Simulation summary

HfLaSbO6 in P312 by PBEsol0 => theoretical smallest direct gap 5.862 eV, median energy of the optical transitions 11.45 eV
TiPt2Se3Te3 in P31m by DFT (LDA) (remark: doubtful: the gap is so narrow that the bands may be crossed or inverted) => theoretical smallest direct gap 0.067 eV
C8H10N2 in P2_1/c, at 4 GPa by DFT (r2SCAN) => theoretical smallest direct gap 6.001 eV
Mg3TeSe2 in Immm, +2% biaxial strain in the (010) plane, other dimensions held by WC => theoretical smallest direct gap 0.819 eV
pyrite-type GeN2, -1% uniaxial strain along [111] by GW (G0W0@r2SCAN) => theoretical smallest direct gap 4.756 eV, median energy of the optical transitions 10.30 eV
NbYSe4 in C2/c by hybrid DFT (HSE06) => theoretical smallest direct gap 0.707 eV
CdAl4Sb4Se in R3m, +1.2% uniaxial strain along [11-20] by hybrid DFT (HSE06) => theoretical smallest direct gap 1.505 eV, energy relative to the unstrained cell 0.994 meV/atom, uniaxial stress, positive in tension 0.930 GPa
Ag3Na2FrSb2 in R-3m by DD-PBE0 => theoretical smallest direct gap 0.765 eV
ZnPbS2 in I-42d by GW (G0W0@r2SCAN) => theoretical smallest direct gap 1.987 eV
Sn2HfSe6 in R-3, +2% biaxial strain in the (0001) plane, other dimensions held by HSE06+D3 => theoretical smallest direct gap 1.158 eV, energy relative to the unstrained cell 7.738 meV/atom, mean in-plane stress, positive in tension 2.304 GPa
Cd3Zn2S3Te2 in I-4m2 by hybrid DFT (HSE06) => theoretical smallest direct gap 1.560 eV
Sb4Ta2O11 in P-1 by GW (G0W0@r2SCAN) => theoretical smallest direct gap 4.061 eV